Computed values

| formula | space group | case | method | remark | highest-frequency Γ mode without LO–TO splitting [cm^-1] |
|---|---|---|---|---|---|
| Ti3ReAu2 | P4/mmm | - | HSE06 hybrid DFT | without LO-TO splitting | 309 |
| trigonal Br6CsMgSb | #149 | - | r²SCAN+D3(BJ) | without LO-TO splitting | 250 |
| rhombohedral AlInN2 | #160 | -1.6% isotropic strain within the (10-10) plane | r2SCAN meta-GGA | without LO-TO splitting | 763 |
| Cd2Zn3S4Se | I-4m2 | - | r²SCAN+D4 | without LO-TO splitting | 320 |
| monoclinic As4BaGe4Sr | #10 | with the lattice vectors of BaSrGe4P4 | r²SCAN+rVV10 | without LO-TO splitting | 241 |
| hexagonal Pt5W | #189 | +3% uniaxial deformation along [1-100] | DFT (PBEsol) | without LO-TO splitting | 189 |
| alpha-FeSi2 | - | -2.4% isotropic strain within the (001) plane | HISS | without LO-TO splitting | 603 |
| orthorhombic Cd4S3Se2Sn | #44 | with the lattice vectors of Pb4SnS3Se2 | r2SCAN meta-GGA | without LO-TO splitting | 256 |
| monoclinic Br4Cs2InTl | #10 | - | PET-OMat-S (machine-learned potential) | without LO-TO splitting | 85 |
| MgLu3O | Pm-3m | +3% biaxial strain in the (111) plane, other dimensions held | r2SCAN meta-GGA | without LO-TO splitting | 316 |
| monoclinic GeS2Se2Sn | #8 | - | r²SCAN+D3(BJ) | without LO-TO splitting | 335 |
| monoclinic BaBeO4Sn | #8 | - | SevenNet-0+D3(BJ) (machine-learned potential) | without LO-TO splitting | 782 |
| CaCdPH | P63mc | - | DFT (PBEsol) | without LO-TO splitting | 1333 |
| CuAuZnSnSe4 | I-4 | - | PET-MAD-S 1.6 (machine-learned potential) | without LO-TO splitting | 214 |
| trigonal CsNaSb2Sn2 | #164 | - | DFT (PBEsol) | without LO-TO splitting | 143 |
| trigonal GeSb4Se7 | #164 | [1-100], [0001] shear strain component = +3% | optPBE-vdW | without LO-TO splitting | 199 |
| orthorhombic AgK2LiSeTe | #24 | - | PET-MAD-S 1.6 (machine-learned potential) | without LO-TO splitting | 287 |
| rhombohedral Cd5SSeTe3 | #160 | +0.8% uniaxial deformation along [0001] | r2SCAN meta-GGA | without LO-TO splitting | 268 |
| trigonal CdSe3Zn2 | #156 | pressurized to 1.5 GPa | HSE06 hybrid DFT | without LO-TO splitting | 234 |
| CaZn2WAs4 | I-42m | - | HSE06 hybrid DFT | without LO-TO splitting | 271 |
| tetragonal Co2In3Ni | #123 | - | DFT (PBEsol) | without LO-TO splitting | 201 |
| Zr2SnGeO8 | Cmmm | - | DFT (PBEsol) | without LO-TO splitting | 763 |
| tetragonal CoFe2Pt2 | #107 | - | r2SCAN meta-GGA | without LO-TO splitting | 290 |
| orthorhombic Cd4SeTe3 | #38 | - | r2SCAN meta-GGA | without LO-TO splitting | 171 |